First-principles data

crystal  symmetry  case  method  remark  result
RbAgGeF6  P3m1  -  DFT-PBE  -  formation energy from the elements -2.31 eV per atom
LiInO2  R-3m  -  PET-OMAD-S (machine-learned potential)  without LO-TO splitting  highest Γ-point phonon frequency 470 1/cm
pyrochlore In2Mn2O7  -  -  PBE+U  -  max. atomic spin moment ms 3.190 μB
Ti3Nb2N5  Immm  +2% biaxial strain in the (001) plane, other dimensions held  DFT-r2SCAN  -  avg. NN distance rNN 2.154 Å; minimum first-shell distance around N 2.137 Å; d_max from N to its first coordination shell 2.234 Å